r2SCAN gives the 28° asymmetrical (-5 5 -6)//(-1 1 -4) grain boundary of CuAl2 (θ phase) an excess volume per area of 0.04 Å.